La$_6$CN$_2$O$_3$ in No. 12, V$_{\mathrm{La}}$ (q = 0) defect (next to 2 C, 1 N and 3 O), 36-atom supercell, referenced to the pure elements
functional: DFT (PBEsol)
formation energy: 3.88 eV

Ga7P3As4 in Imm2, neutral P-on-As antisite (site 1 of 4), 28-atom cell, from the pure elements
functional: DFT (PBEsol)
formation energy: -0.18 eV

Nb2SSeTe2 in P3m1, #156, neutral Se vacancy (V_Se), 24-atom cell, from the pure elements
functional: HSE06+D3(BJ)
remark: doubtful: it includes the strain energy of another functional's geometry
formation energy: 2.87 eV

CdZn3SnO6 in R3m, neutral Cd-on-Zn antisite (site 3 of 3), 33-atom cell, from the pure elements
functional: r2SCAN meta-GGA
formation energy: 0.46 eV

Ni2HfGe2 in I4/mmm, neutral Ge-on-Ni antisite, 25-atom cell, from the pure elements
functional: HSE06 hybrid DFT
remark: doubtful: it includes the strain energy of another functional's geometry
formation energy: 2.05 eV

Ag4Cu in C2/m, neutral N interstitial, 30-atom cell, Cu-rich
functional: optB88-vdW
remark: doubtful: it includes the strain energy of another functional's geometry
formation energy: 2.35 eV

HfZrTiN$_3$ in No. 10, V$_{\mathrm{Ti}}$ (q = 0) defect (site 1 of 2), 24-atom supercell, referenced to the pure elements
functional: PET-OMat-S (machine-learned potential)
formation energy: 3.04 eV

CrAu$_{12}$In$_3$ in No. 123, O$_{\mathrm{i}}$ (q = 0) defect, 32-atom supercell, referenced to the pure elements
functional: r2SCAN+rVV10
remark: doubtful: it includes the strain energy of another functional's geometry
formation energy: -0.13 eV